Calculated properties

Crystal	Space group	Method	Remark	Result
orthorhombic Rh₅Mg₂Si₃	Cmc2₁, orthorhombic	r²SCAN	-	volume per atom 14.2 Å^3/atom
α-barium hexafluorozirconate	-	r²SCAN	-	Zr quadrupolar coupling constant C_Q (absolute value) 34.5 MHz; highest Zr NQR frequency 9.29 MHz
Sr2TbRuO6	P21/c	r²SCAN shifted to the HSE06 gap	4f levels left out	theoretical offset of the absorption onset above the band gap 0.52 eV; absorption threshold for vertical transitions at α = 10 μm⁻¹ 3.08 eV; α_direct at λ = 589 nm 0.00 per μm; ideal PCE at 0.5 μm absorber thickness (direct transitions only) 5.6 %
YPt7Sb2P2	I4/mmm	r²SCAN	-	Sb 5p orbital occupancy per atom 3.1; centre of gravity of the occupied Sb 5p states with respect to the Fermi energy -3.51 eV; P 3p orbital occupancy per atom 3.4; centre of gravity of the occupied P 3p states with respect to the Fermi energy -5.10 eV